4H-silicon carbide, lanthanum substitutional on carbon, 4H polytype, hexagonal (h) C site, charge -1, La relaxed off the site, no free-carrier scattering, 1e20 defects/cm³ / r2SCAN + T-matrix and Boltzmann transport (remark: this method missed its lab check on dopants that give free carriers) / mean phonon-defect scattering rate τ⁻¹ at 2 THz from the mass perturbation V_M alone 2.0 ns⁻¹ / mean phonon-defect scattering rate τ⁻¹ at 3 THz from the mass perturbation V_M alone 18 ns⁻¹ / mean phonon-defect scattering rate τ⁻¹ at 4 THz from the mass perturbation V_M alone 170 ns⁻¹ / mean phonon-defect scattering rate τ⁻¹ at 6 THz from the mass perturbation V_M alone 230 ns⁻¹ / mean phonon-defect scattering rate τ⁻¹ at 8 THz from the mass perturbation V_M alone 72 ns⁻¹ / mean phonon-defect scattering rate τ⁻¹ at 12 THz from the mass perturbation V_M alone 77 ns⁻¹